1. negatively charged NV defect in cubic SiC with carbon in the cap position and tin in the side and back positions at a strain of (0%, +2%, +2%): VASP (PBE) D 1777 MHz, rhombic fine-structure parameter E 113 MHz, a_iso(¹³C) at C1 99.3 MHz, anisotropic HFCC b of ¹³C at C1 15.8 MHz
2. −1 charge state of the NV defect in diamond: VASP (HSE06) D 3344 MHz, rhombic fine-structure parameter E 0.751 MHz, a_iso(¹³C) at C1 116 MHz, anisotropic HFCC b of ¹³C at C1 28.2 MHz
3. VV⁰ in 3C-SiC with back Sn+Sn: our DFT code (PBE, 216 sites) D 944.3 MHz, a_iso(¹³C) at C1 78.4 MHz, anisotropic HFCC b of ¹³C at C1 19.3 MHz